Computed values

formula & symmetry & method & result \\
\hline
HfCu$_2$Be$_3$ & P6/mmm & r²SCAN & resistivity at 300 K of a square wire 8 nm wide in r2SCAN 16.9 μΩ cm \\
Ca$_2$InS$_2$Br$_3$ & C2/m & r2SCAN+rVV10 & volume 29 Å³ per atom \\
Li$_2$FeIO$_6$ & R-3 & r2SCANh & energy of formation -1.3 eV per atom \\
InTa$_2$S$_4$ & Imm2 & r²SCAN & states at Fermi level 0.32 per eV per atom \\